Computed values

[DFT (PBE)] ordered In0.25Ga0.75N in P3m1: crystal density = 6.165 g/cm^3, avg. NN distance r_NN = 1.985 Å, unit cell dimension a = 3.303 Å, cell length c = 10.83 Å, avg. NN distance at the Ga site (4 neighbors) = 1.995 Å